DFT results

[rev-vdW-DF2] subsurface N interstitial in RuAl(110) (Al/Ru termination), 4 N adatoms per cell (5.3 nm⁻²), the most weakly bound one moved to its preferred site between 2.15 and 4.3 Å deep while the rest remain adsorbed: N vibrational frequency (lowest of three modes, frozen lattice) = 470 1/cm, ν_mid(N) (middle of 3 modes, fixed host) = 504 1/cm, vibrational wavenumber of N in the frozen host (highest of its three modes) = 740 1/cm